DFT results

With r²SCAN+rVV10, we obtain for Rb2Mn2USe6 [C2/m] an average Bader volume per Rb atom of 28.6 Å³, an average Bader volume per Mn atom of 12.0 Å³, an average Bader volume per U atom of 19.5 Å³ and an average Bader volume per Se atom of 34.2 Å³.
Calculations on Y3MnO7 [No. 20] with r²SCAN+U yield an average Bader volume per Y atom of 12.2 Å³, an average Bader volume per Mn atom of 6.9 Å³ and an average Bader volume per O atom of 13.6 Å³.
Calculations on K3Cu2Br7 [No. 139] with r²SCAN+U+rVV10 yield an average Bader volume per K atom of 21.9 Å³, an average Bader volume per Cu atom of 11.4 Å³ and an average Bader volume per Br atom of 34.9 Å³.
With r²SCAN+rVV10, we obtain for C19H13N5O2 [No. 9] an average Bader volume per C atom of 10.2 Å³, an average Bader volume per H atom of 6.1 Å³, an average Bader volume per O atom of 16.9 Å³ and an average Bader volume per N atom of 14.1 Å³.
Calculations on NiO2 [No. 166] with r²SCAN+U+rVV10 yield an average Bader volume per Ni atom of 6.6 Å³ and an average Bader volume per O atom of 11.2 Å³.
Calculations on HfSnS4 [P2/m] with r²SCAN+rVV10 yield an average Bader volume per Hf atom of 12.1 Å³, an average Bader volume per Sn atom of 14.3 Å³ and an average Bader volume per S atom of 27.8 Å³.
With DFT (r2SCAN), we obtain for BiTeO4 [No. 15] an average Bader volume per Bi atom of 20.2 Å³, an average Bader volume per Te atom of 11.1 Å³ and an average Bader volume per O atom of 13.9 Å³.
Calculations on Sr3TiNb2O9 [No. 164] with r²SCAN+U yield an average Bader volume per Sr atom of 16.2 Å³, an average Bader volume per Ti atom of 7.1 Å³, an average Bader volume per Nb atom of 9.4 Å³ and an average Bader volume per O atom of 13.0 Å³.